First-principles data

At the HSE06 level, F on Sb's site in free-standing monolayer antimonene (buckled honeycomb) (remark: the carrier is lower when delocalised; the same atoms are lower as another defect; such values missed their lab check) shows a (+/0) level relative to the valence band maximum of -0.33 eV, a (+/0) level's depth below the conduction band minimum of 2.13 eV and a position of the +1/0 defect transition level relative to E_vac of -5.57 eV.